Simulation summary

We ran MEAM (force field) on Cr2Co (Fd-3m) (-1.5% biaxial strain in the (111) plane, other dimensions held) and found that its lowest zone-centre optic mode frequency (negative when imaginary) is 385.8 cm⁻¹.